DFT results

When cubic InSb(110)/cubic TiCoSb(110) is calculated with r2SCAN+rVV10, the ideal work of separation is 1.44 J/m², the minimum atom–atom distance between film and substrate is 2.42 angstrom and the interface dipole is 0.03 eV.

When cubic antiperovskite Ca3PN(110)/orthorhombic perovskite YScO3(001) is calculated with r2SCAN+rVV10, the ideal work of separation is 0.93 J/m², the minimum atom–atom distance between film and substrate is 2.25 angstrom and the interface dipole is -0.53 eV.

When a Pb(111)/GaPO4(01−12) stack is calculated with r2SCAN+rVV10 (remark: this method failed a lab check: a work of adhesion's change between two substrates), the ideal work of separation is 0.49 J/m², the min(W_sep, 2γ_metal) is 0.49 J/m² and the equilibrium contact angle is 86 deg.

When Sn(100) on RuSi(110) (caesium chloride structure) is calculated with r2SCAN+rVV10, the ideal work of separation is 1.71 J/m², the min(W_sep, 2γ_metal) is 1.19 J/m², the equilibrium contact angle is 0 deg and the equilibrium interface separation d_eq is 2.61 angstrom.

We ran r2SCAN+rVV10 on I4/mmm WSi2(001) on P-3m1 Ta2C(0001) and found that its ideal work of separation is 4.97 J/m², its minimum atom–atom distance between film and substrate is 2.41 angstrom and its junction contact potential is -0.41 eV.

When tetragonal CdSnP2(110)/tetragonal CdSnAs2(110) is calculated with r2SCAN+rVV10, the work of separation W_sep is 1.49 J/m², the d_min across the interface is 2.53 angstrom and the interface dipole is 0.13 eV.

We ran r2SCAN+rVV10 on Ag(111) on Cu2O(111) (cuprite structure) (remark: this method failed a lab check: a work of adhesion's change between two substrates) and found that its ideal work of separation is 1.59 J/m², its min(W_sep, 2γ_metal) is 1.59 J/m² and its equilibrium contact angle is 73 deg.

We ran r2SCAN+rVV10 on a Ni(001)/Ta2O5(111) stack (remark: this method failed a lab check: a work of adhesion's change between two substrates) and found that its ideal work of separation is 1.62 J/m², its min(W_sep, 2γ_metal) is 1.62 J/m² and its equilibrium contact angle is 116 deg.

When Pm-3m LuMg(111) on C2/m ZnV2O6(10-1) is calculated with r2SCAN+rVV10 (remark: this method failed a lab check: work of separation), the ideal work of separation is 5.79 J/m².

We ran r2SCAN+rVV10 on an AgMg(110)/Ti-terminated Ti2AlN(0001) stack and found that its ideal work of separation is 3.19 J/m², its min(W_sep, 2γ_metal) is 2.18 J/m², its equilibrium contact angle is 0 deg and its equilibrium interface separation d_eq is 2.40 angstrom.

When Fm-3m ErSb(100) on Pm-3m TiIr3(100) is calculated with r2SCAN+rVV10, the ideal work of separation is 3.06 J/m², the minimum atom–atom distance between film and substrate is 2.65 angstrom and the junction contact potential is -1.03 eV.

When a NiAl(110)/W2B(101) stack is calculated with r2SCAN+rVV10, the ideal work of separation is 3.72 J/m², the min(W_sep, 2γ_metal) is 3.72 J/m², the equilibrium contact angle is 30 deg and the equilibrium interface separation d_eq is 2.03 angstrom.